Computed values

the reaction Ti(N(CH3)2)3* → Ti(N(CH3)2)2* + N(CH3)2* on Si-terminated C49-TiSi2(021) (axes a < c < b) was studied in rev-vdW-DF2, where its Ti-N distance in the transition state (breaking bond) equals 2.74 Å, its magnitude of the transition state's imaginary frequency (rigid slab) equals 50 cm-1, its net Bader charge on the adsorbate in the transition state equals -0.40 e and its zero-point correction to the forward barrier equals -0.01 eV.
Within rev-vdW-DF2, the reaction Ti(CH3NCH2)(N(CH3)2)Cl2* → Ti(N(CH3)2)Cl2* + CH3NCH2* on Al-terminated Al3Ti(110) is found to have a Ti-N distance in the transition state (breaking bond) of 3.41 Å, a magnitude of the transition state's imaginary frequency (rigid slab) of 58 cm-1, a net Bader charge on the adsorbate in the transition state of -2.22 e and a zero-point correction to the forward barrier of -0.04 eV.
Within rev-vdW-DF2, the elementary step Ti(NH)I4* → TiI4* + NH* on TiN(100) with mixed N/Ti termination (remark: the saddle has no imaginary mode on a rigid slab) is found to have a Ti-N distance in the transition state (breaking bond) of 3.28 Å, a net Bader charge on the adsorbate in the transition state of -1.36 e and a zero-point correction to the forward barrier of -0.01 eV.
the reaction Ti(N(CH3)2)* + H* → Ti* + HN(CH3)2* on Si-terminated TiSi(210) (axes b < c < a) was studied in rev-vdW-DF2 (remark: the saddle is only one stage's, and another may be higher; DFT didn't follow the whole path), where its Ti-N distance in the transition state (breaking bond) equals 2.38 Å, its N-H distance in the transition state (forming bond) equals 1.40 Å, its magnitude of the transition state's imaginary frequency (rigid slab) equals 1025 cm-1, its net Bader charge on the adsorbate in the transition state equals 0.47 e and its zero-point correction to the forward barrier equals 0.01 eV.